Computed values

Task: estimate the HSE result for the (111) face of RhSr2 (Fm-3m) (8.3 Å thick layer).
Answer: density of states within about 0.2 eV of the Fermi level 0.845 states/eV per atom

Q: What does r²SCAN give for the (110) face of IrRu2Sc3 (P4/mmm) (6.7 Å thick layer)?
A: The density of states within about 0.2 eV of the Fermi level is 0.868 states/eV per atom.

Q: What does GGA-PBEsol give for a (001)-oriented slab of GeHfNb2 (approximately 8 Å thick, indexed in the ordered unit cell, with V on the outermost Nb sites)?
A: The density of states within about 0.2 eV of the Fermi level is 1.049 states/eV per atom.

Task: estimate the r2SCAN+SOC result for the (11-20) face of AlOZr6 (R-3) (4.2 Å thick layer).
Answer: density of states within about 0.2 eV of the Fermi level 1.129 states/eV per atom

Task: estimate the r²SCAN result for the (10-10) face of Rh3Y2Zr (P-3m1) (16.3 Å thick layer).
Answer: density of states within about 0.2 eV of the Fermi level 0.498 states/eV per atom

Task: estimate the GGA-PBEsol result for the (100) face of Ni2PSiY (I4mm) (3.9 Å thick layer).
Answer: density of states within about 0.2 eV of the Fermi level 0.504 states/eV per atom

Q: What does GGA-PBEsol give for the (100) surface of MnAuAg (I4mm) (6.6 Å film)?
A: The density of states within about 0.2 eV of the Fermi level is 0.510 states/eV per atom, the spin polarisation near the Fermi level is -38.24 % and the largest spin moment on one atom is 4.172 μB.

Q: What does WC give for the (101) face of Al2BaPt2 (I4/mmm) (8.0 Å thick layer) (remark: doubtful)?
A: The density of states within about 0.2 eV of the Fermi level is 0.662 states/eV per atom.